compound & space group & system & method & theoretical electronic band gap [eV] \\
\hline
trigonal nickel gold indium antimonide (Ni$_2$AuInSb) & P3m1 & (11-20) face, 4.2 Å film & PBEsol+DMFT & 0.0 \\
orthorhombic YGeBi(0 0 1) surface & Cmcm & 6.2 Å film & DFT (PBEsol) & 0.0 \\
orthorhombic HfTi$_2$SiO$_8$ & Cmmm & - & PBEsol0 & 4.1 \\
triclinic PtCoGa intermetallic & P-1 & - & PBEsol+DMFT & 0.0 \\